Crystal & Space group & System & experiment & Method & Result \\
\hline
MoO$_3$ & I4/m, No. 87 & no spin & MoO3 (orthorhombic, Pnma): density 4.692 g/cm³; MoO3 (rhombic, Pnma): cohesive energy 5.5367 eV per atom (0 K) & r²SCAN & D$_{calc}$ 4.51 g/cm^3; cohesion energy 5.55 eV/atom \\
CsCl-type NH$_4$F & - & - & NH4F (solid, P63mc): density 1.015 g/cm³ (printed as specific gravity) & r2SCAN+rVV10 & D$_{calc}$ 1.81 g/cm^3; E$_{hull}$ (compound itself excluded from the hull) -34 meV atom⁻¹; cohesion energy 3.47 eV/atom \\
AgUF$_6$ & P4$_2$/mcm, No. 132 & - & - & r²SCAN & D$_{calc}$ 6.36 g/cm^3; cohesion energy 4.87 eV/atom \\
YAg2BS4 & I-42m & - & - & r²SCAN & D$_{calc}$ 4.89 g/cm^3; E$_{hull}$ (compound itself excluded from the hull) 86 meV atom⁻¹; cohesion energy 4.37 eV/atom \\
alpha-RbN$_3$ & - & - & density 2.788 g/cm³ (293 K) & r2SCAN+rVV10 & D$_{calc}$ 2.95 g/cm^3; E$_{hull}$ (compound itself excluded from the hull) -43 meV atom⁻¹; cohesion energy 4.04 eV/atom \\
K2TcCl6 & P21/c & - & - & r2SCAN+rVV10 & D$_{calc}$ 2.81 g/cm^3; E$_{hull}$ (compound itself excluded from the hull) -118 meV atom⁻¹; cohesion energy 3.53 eV/atom \\
Ni$_3$In$_2$Se$_2$ shandite & - & - & - & r²SCAN & D$_{calc}$ 7.80 g/cm^3; E$_{hull}$ (compound itself excluded from the hull) 27 meV atom⁻¹; cohesion energy 3.76 eV/atom; DOS at E$_F$ 0.53 per eV per atom \\
Na$_4$WO$_5$ & P4/n, No. 85 & - & - & GGA-PBE & D$_{calc}$ 4.45 g/cm^3; cohesion energy 4.80 eV/atom \\